Computed values

orthorhombic ZrGa2 (space group #65), (010) face, 19.5 Å film by LDA → density of electronic states g(E) within roughly 0.2 eV on either side of the Fermi level 0.368 states/eV per atom
tetragonal RuNiSi2 (space group #123) by GGA-PBE → density of electronic states g(E) within roughly 0.2 eV on either side of the Fermi level 0.341 states/eV per atom, ⟨vF⟩ 4.789 10⁵ m/s